{"compound": "oxygen interstitial close to the amorphous Al2O3/amorphous InGaZn4O7 interface", "system": "amorphous Al2O3 layer, 5.4 Å away from interface 2, bonded to 1 oxygen when the charge is +2 and to 4 aluminum when it is -2", "method": "HSE", "remark": "one site in one model; shallow levels aren't counted; the defect moves or rebonds away from this site; its depth differs with its charge", "stable charge with the Fermi level at the VBM of amorphous InGaZn4O7 [e]": 2, "stable charge with the Fermi level at the CBM of amorphous InGaZn4O7 [e]": -2}